Crystal & System & Functional & Remark & Work function [eV] \\
\hline
PbGeS$_{2}$Se$_{2}$ & isolated sheet, biaxially strained in plane by +2.4% & LDA & - & 6.3 \\
ReMoTe$_{4}$ & isolated sheet & PBE & - & 4.4 \\
HfTe$_{3}$ & isolated sheet & PBEsol & doubtful: the k-mesh, or the interpolation on it, may be too coarse & 5.1 \\
HfMoS$_{4}$ & isolated sheet, biaxially strained in plane by +2.25% & rev-vdW-DF2 & - & 6.4 \\
InSb & isolated sheet & PBE+D3(BJ) & - & 4.6 \\
GeSSe & isolated sheet & PBEsol & doubtful & 5.9 \\
NbW$_{2}$S$_{6}$ & isolated sheet & MS2 & - & 5.9 \\
GeSb$_{2}$Se$_{4}$ & isolated sheet, biaxially strained in plane by +2.4% & LDA & doubtful & 6.0 \\
TaW2S5Se & sheet & vdW-DF-cx & doubtful & 5.9 \\
Ta$_{2}$PdSe$_{6}$ & isolated sheet, +0.8% in-plane uniaxial strain perpendicular to the shortest lattice vector & PBEsol & - & 5.1 \\
C & sheet, +1.2% uniaxial strain in its plane, at right angles to a shortest lattice vector & PBEsol & doubtful & 4.4 \\
MoReS$_{4}$ & isolated sheet & PBEsol & - & 4.5 \\
WS$_{2}$ & isolated sheet, -1.5% in-plane uniaxial strain perpendicular to the shortest lattice vector & PBE & - & 5.6 \\
CuSnO$_{2}$ & isolated sheet, uniaxial strain of +2% parallel to the shortest primitive vector & PBE+D3(BJ) & doubtful & 4.9 \\
VPt$_{2}$Se$_{6}$ & isolated sheet & r2SCAN & - & 5.6 \\
VSe$_{2}$ & isolated sheet & PBE & - & 5.0 \\